bare NiAl(110), surface Ni atom (bonded to 6 Al and 4 Ni, and to In of the adsorbate; 0.2 Å below the adsorbate-free surface's top heavy atom; one of 2 alike) beside reacted InMe3 (split into C2H6In (on Al and Ni) and CH3 (on Al and Ni)), coverage 1.08 per nm² | PBEsol ΔSCF on r2SCAN+rVV10 geometries (remark: its lab check passed, but had no case like this; other products may be lower) | core-level Ni 2p3/2 binding energy (from the Fermi level, calibrated to one measured line) 852.77 eV | core-level Ni 2p3/2 binding-energy shift (relative to the substrate's own line) -0.11 eV
bare NiSi(010), in the setting Pnma, whose b is the shortest axis, surface Ni atom (bonded to H and 5 Si, and to Si of the adsorbate; 0.2 Å above the adsorbate-free surface's top heavy atom) beside intact adsorbed SiH3(NiPr2), coverage 0.89 per nm² | RPBE ΔSCF on r2SCAN+rVV10 geometries (remark: its lab check passed, but had no case like this; the thin slab distorts; the surface is metastable, as it has a lower form; its calibration, in a metal, may not carry over) | core-level Ni 2p3/2 binding energy (from the Fermi level, calibrated to one measured line) 853.22 eV